the gas-phase reaction cyclo[CH(SiH3)CHCHCHCH] → cyclo[C(SiH3)CHCHCHCH] + H was studied in a collision-limit estimate on CCSD(T)//PBE0-D3(BJ) with Lindemann falloff (remark: not checked against measurements), where its upper bound on the rate constant as log10(k/s⁻¹), 300 °C, 100 Pa N2 equals -14.7.
the gas-phase reaction Al(CH3CH(CH2)CH3)2(CH3O) → Al(CH3CH(CH2)CH3)(CH3O) + CH3CH(CH2)CH3 was studied in a collision-limit estimate on r2SCAN-D4//PBE0-D3(BJ) with Lindemann falloff (remark: not checked against measurements), where its upper bound on the rate constant as log10(k/s⁻¹), 300 °C, 100 Pa N2 equals -6.6.
Within a collision-limit estimate on CCSD(T)//PBE0-D3(BJ) with Lindemann falloff, the gas-phase reaction Al(N(CH3)2)(CH3)2 → Al(N(CH3)2)(CH3) + CH3 (remark: not checked against measurements) is found to have an upper bound on the rate constant as log10(k/s⁻¹), 300 °C, 100 Pa N2 of -13.4.
Within a collision-limit estimate on ωB97M(2)//PBE0-D3(BJ) with Lindemann falloff, the gas-phase reaction PtI2 → PtI + I (remark: not checked against measurements; spin-orbit coupling is treated only roughly; the program warned about an electronic state) is found to have an upper bound on the rate constant as log10(k/s⁻¹), 300 °C, 100 Pa N2 of -10.7.
Within a collision-limit estimate on ωB97M(2)//PBE0-D3(BJ) with Lindemann falloff, the gas-phase reaction CH3N(CH3)CHCH2 → CH3N(CH2)CHCH2 + H (remark: not checked against measurements) is found to have an upper bound on the rate constant as log10(k/s⁻¹), 300 °C, 100 Pa N2 of -17.8.
the gas-phase reaction cyclo[C(CH2CH3)CH2CH2CH2CH2CH] → cyclo[C(CH2CH3)CH2CH2CH2CHCH] + H was studied in a collision-limit estimate on CCSD(T)//PBE0-D3(BJ) with Lindemann falloff (remark: not checked against measurements), where its upper bound on the rate constant as log10(k/s⁻¹), 300 °C, 100 Pa N2 equals -14.8.
the gas-phase reaction Al(CH3CH(CH2)CH3)2(CH2CHCH2) → Al(CH3CH(CH2)CH3)2 + CH2CHCH2 was studied in a collision-limit estimate on r2SCAN-D4//PBE0-D3(BJ) with Lindemann falloff (remark: not checked against measurements), where its upper bound on the rate constant as log10(k/s⁻¹), 300 °C, 100 Pa N2 equals -4.7.
Within a collision-limit estimate on CCSD(T)//PBE0-D3(BJ) with Lindemann falloff, the gas-phase reaction cyclo[C(CH2CH3)(SiH3)CHCHCHCH] → EtCp + SiH3 (remark: not checked against measurements) is found to have an upper bound on the rate constant as log10(k/s⁻¹), 300 °C, 100 Pa N2 of -6.5.